Simulation summary

[r2SCAN+SOC] AlMoTi₂C₂ (space group P6₃mc): E_form = -0.76 eV per atom
[DFT-LDA] PtNaCsH₂ (space group R3m): E_form = -0.24 eV per atom
[GGA-PBEsol] SrAg3AlGa (space group P63/mmc): E_form = -0.26 eV per atom
[DFT-LDA] RhBiBr₆ (space group C2) (remark: doubtful: it includes the strain energy of another functional's geometry): E_form = -0.86 eV per atom